{"formula": "HgZn4SeTe4", "sg": "R3m", "xc": "DFT-r2SCAN", "lattice parameter a [angstrom]": 4.322, "unit cell dimension c [angstrom]": 53.16}
{"formula": "La3AuS6", "sg": "P-1", "case": "Y substituting for La (7-fold site), 1 in 9", "xc": "DFT-HSE06", "lattice parameter a [angstrom]": 4.541, "lattice constant b [angstrom]": 6.827, "unit cell dimension c [angstrom]": 8.495, "average bond length at the dopant site (7 nearest neighbors) [angstrom]": 2.844, "atomic volume change ΔΩ/Ω0 [%]": -1.355}
{"formula": "NbSe2 (niobium diselenide)", "sg": "P63/mmc", "case": "indium on the niobium site (site 2 of 2), 1 of 12 replaced", "xc": "r2SCAN+D3(BJ)", "lattice parameter a [angstrom]": 3.503, "unit cell dimension c [angstrom]": 25.08, "average bond length at the dopant site (6 nearest neighbors) [angstrom]": 2.764, "atomic volume change ΔΩ/Ω0 [%]": 2.211}
{"formula": "CuInSnTe4", "sg": "I-4", "xc": "DFT-HSE06", "lattice parameter a [angstrom]": 6.135, "unit cell dimension c [angstrom]": 12.35, "density [g/cm³]": 5.768, "average distance from each atom to its closest neighbor [angstrom]": 2.678, "average distance d_avg from Te to the 3 nearest atoms [angstrom]": 2.740}